According to r2SCAN meta-GGA, Rb2NaInI4 (space group P2/m) (-0.75% biaxial strain in the (100) plane) has a lattice constant a of 8.727 Å, a lattice constant b of 4.948 Å, a lattice constant c of 8.647 Å, a density of 3.837 g/cm³, a mean distance to the nearest neighbour of 3.445 Å and a shortest distance from Rb to its first shell of neighbours of 3.601 Å.
At the PET-OMAD-S (machine-learned potential) level, NaBrF2 (space group P63/mmc) shows a volume of 18 Å³ per atom.
At the r2SCAN meta-GGA level, Mg4Zn3HgAs4 (space group P1) shows a density of 5.226 g/cm³, a mean distance to the nearest neighbour of 2.560 Å, a lattice constant a of 4.785 Å, a lattice constant b of 7.798 Å, a lattice constant c of 7.956 Å and a mean distance from the Mg site to its first shell of neighbours of 3.091 Å.
At the MACE-MPA-0 (machine-learned potential) level, IrBaGeO6 (space group P312) (remark: not the ground state) shows a shear modulus (Hill average) of 30.79 GPa, a Young's modulus (Hill average) of 82.56 GPa, an elastic constant C11 of 156.7 GPa, an elastic constant C12 of 83.48 GPa, an elastic constant C13 of 53.97 GPa and an elastic constant C33 of 107.2 GPa.